Calculated properties

Formula & Space group & Functional & Remark & top zone-centre optical mode [cm^-1] \\
\hline
tetragonal Ca1 Sb2 Zn1 & I4/mmm & SG4 & without LO-TO splitting & 192 \\